First-principles data

At the SOGGA level, Bi4S4ICl3 (P3m1) (remark: doubtful: it includes the strain energy of another functional's geometry) shows an energy of mixing from BiSCl and BiSI in the P3m1 structure of 1.688 meV/atom.
At the SOGGA level, Bi4S4I3Cl (P3m1) (remark: doubtful: it includes the strain energy of another functional's geometry) shows an energy of mixing from BiSCl and BiSI in the P3m1 structure of 1.475 meV/atom.